First-principles data

1. amorphous SiO2 with 4.1 Si-CH3 per nm², I atom (bonded to Hf; one of 4 alike) of intact adsorbed HfI4, coverage 0.69 per nm²: PBEsol ΔSCF on r²SCAN+rVV10 geometries (remark: its lab check passed, but had no case like this; one small patch, and a learned potential made the glass; at best metastable, as a reacted form is lower) core-level I 3d5/2 binding energy (from the vacuum level of the adsorbate-free surface, calibrated to one measured line) 623.83 eV
2. bare α-Al2O3(0001), I atom (bonded to Al of the surface) of reacted SiI4 (split into I3Si (on Al and O) and I (on Al)), coverage 0.73 per nm²: PBEsol ΔSCF on r²SCAN+rVV10 geometries (remark: its lab check passed, but had no case like this; other products may be lower) core-level I 3d5/2 binding energy (from the vacuum level of the adsorbate-free surface, calibrated to one measured line) 624.85 eV